Calculated properties

With DFT-r2SCAN, we obtain for LuIn3Al4O12 (space group R3) a ΔE_mix vs. R3c LuAlO3 and R3c InAlO3 of 7.432 meV atom⁻¹.